the gas-phase dissociative ionization e⁻ + CoCl2(py) → CoCl(py) + Cl⁺ + 2 e⁻ (py: pyridine) was studied in PBE0-D3(BJ)//ωB97X-D3(BJ) (remark: not checked against measurements), where its thermodynamic energy threshold E_thr at 0 K equals 16.81 eV. A Cl atom (bonded to 3 Pt of the surface) of the adsorbed product of the step MoO2Cl2 → MoO2Cl* + Cl* on bare Pt(111) (coverage 0.94 per nm²) was studied in r2SCAN+rVV10 (remark: the program warned about the relaxation's electronic state; the product may have lower forms), where its minimum adsorbate–substrate bond length d(Cl–Pt) equals 2.46 Å, its maximum Cl–Pt bond distance to the substrate equals 2.48 Å and its perpendicular height above the outermost heavy atom of the adsorbate-free substrate equals 1.8 Å. C on O's site in rutile SnO2 (space group P42/mnm) (in its lowest form at each charge) was studied in HSE06 (remark: the supercell may bias an open shell's anisotropy; not checked against measurements), where its variation in defect formation energy with Fermi level at the top of the valence band, charge state -1, isotropic volume change of -1.5% equals 158 meV, its variation in defect formation energy with Fermi level at the top of the valence band, charge state -1, isotropic volume change of +1.5% equals -155 meV, its E_form(ε_biax = -2%) − E_form(ε_biax = 0), (001) plane, q = -1, EF = EV equals 263 meV, its E_form(ε_biax = +2%) − E_form(ε_biax = 0), (001) plane, q = -1, EF = EV equals -226 meV, its strain-induced shift in formation energy for the lowest-energy defect orientation, uniaxial stress along [100], -1% strain, q = -1, EF = E_VBM equals 27 meV and its strain-induced shift in formation energy for the lowest-energy defect orientation, uniaxial stress along [100], +1% strain, q = -1, EF = E_VBM equals -24 meV. Within r2SCAN, Ir on Nb's site at the top of the slip by 1/2[1-11] on (110) in Nb (space group Im-3m) is found to have a Q_Bader(Ir), site nearest the fault plane of -1.94 e, a nearest-neighbour distance of Ir at the site closest to the fault plane of 2.706 Å, a QTAIM charge of Ir at a site remote from the fault of -1.96 e, a dNN(Ir) far from the fault of 2.819 Å and a relaxation volume far from the fault of -5.7 Å³. The reaction O-H* + Mo(NMe2)4 → O-Mo(NMe2)3* + HNMe2 (Mo(NMe2)4 = tetrakis(dimethylamido)molybdenum) at a full inhibitor layer of acetic acid (bound by AcOH + OH* → C2H3O2* + H2O; 3.4 per nm²), less one molecule per cell, on OH-terminated amorphous SiO2 (4.1 OH nm⁻²) (surface cell area 1.45 nm², p = 10 Pa) was studied in transition-state theory on r2SCAN+rVV10 (remark: not checked against measurements; one patch of a glass that a learned potential made; the slab has a lower form; with estimated vibrations), where its Arrhenius activation energy for desorption of the gaseous product at 250 °C equals 0.82 eV, its log10 of the frequency factor for desorption of the gaseous product in s⁻¹ at 250 °C equals 18.9 and its log10 k_des (k_des in s⁻¹) for the gaseous product at 250 °C equals 11.0. Within RPA@PBEsol//r2SCAN+rVV10, PH3 adsorbed on amorphous Al2O3 with 7.2 OH per nm² (coverage 0.90 per nm², intact) (remark: not checked against measurements; one small patch, and a learned potential made the glass; the surface is metastable, as it has a lower form) is found to have an Ead (negative values indicate attraction to the surface) of -0.35 eV. Within r2SCAN+rVV10, an MFM capacitor at V = 0 (film: Pca21 Hf0.5Zr0.5O2 (001), both electrodes: Pt (111)) (8 cation layers, ordered cation arrangement, fcc platinum pseudomorphic to the film, single ferroelectric domain, abrupt junctions, P relative to centrosymmetric cubic fluorite) (remark: this method missed its lab check; the electrode is strained by up to 5.7%; an electrode reconstructed; includes any change in the interface's bonding) is found to have a change in electron barrier height on polarisation reversal (pointing away from the electrode minus towards it) of -0.12 eV, a change in electron Schottky barrier height on polarization reversal, scaled to a thick film (P away from minus toward the electrode) of -0.11 eV and an effective screening length λ_eff of -0.009 Å. a vacuum-separated HfO2 (-101) slab containing 8 cation layers and constructed from the monoclinic structure (space group P21/c) (εxx = εyy = -1.5%, clean slab) was studied in HSE06 on r2SCAN+rVV10 geometries (remark: this method missed its lab check; the k-mesh can miss a band edge), where its average bulk-referenced IP of the two surfaces equals 7.58 eV. the fcc Cu(111) / 3 S atoms per nm² / fcc Cu(111) junction (listed from the bottom up, close-packed rows parallel, the two leads twinned) was studied in r2SCAN (remark: this method missed its lab check; an idealized interface), where its separation energy per unit area at the weakest plane equals 2.39 J m⁻². Within PBE0-D3(BJ)//ωB97X-D3(BJ), the gas-phase EI fragmentation pathway SiCl(NCO) + e⁻ → [SiCl]⁺ + NCO + 2e⁻ (remark: not checked against measurements) is found to have a thermodynamic energy threshold E_thr at 0 K of 12.11 eV. The etch step *MoF4 + *F → MoF5(g) (the Mo is an adatom, and takes F from the terrace) on Mo(110) + 8.0 F nm⁻² (terrace) (cell area 1.12 nm²) was studied in rev-vdW-DF2//r2SCAN+rVV10 (remark: not checked against measurements; the open-shell product is less sure; the product is barely a minimum), where its desorption energy of the volatile product equals 3.22 eV. An In atom (bonded to 5 O; to 6 O without the defect; 2.18 Å from the defect) at an O vacancy (charge 0; the missing O was bonded to 3 In and 1 Zn; nearest metals Zn at 1.9 Å, In at 2.1 Å, In at 2.2 Å, In at 2.7 Å and Zn at 3.3 Å) in non-crystalline In-Zn oxide of metal composition In:Zn = 1:1 was studied in r2SCAN (remark: such values missed their lab check, which had only other elements; a learned potential made the glass; the structure isn't a minimum in HSE06; it may ionize in a larger cell), where its C_Q(¹¹⁵In) equals -189 MHz and its quadrupolar asymmetry parameter ηQ equals 0.16.